Calculated properties

| Formula | Method | Transmission coefficient κ (Eckart tunneling, highest TS, 100 °C) | Transmission coefficient κ (Eckart tunneling, highest TS, 200 °C) | Transmission coefficient κ (Eckart tunneling, highest TS, 300 °C) | Transmission coefficient κ (Eckart tunneling, highest TS, 400 °C) |
|---|---|---|---|---|---|
| protolytic elimination of CH₃OH from Ta(CH₃O)₃(OH)₂ + H₂O to form Ta(CH₃O)₂(OH)₃ in the gas phase | ωB97M-V//ωB97X-D3(BJ) | 1 | 1 | 1 | 1 |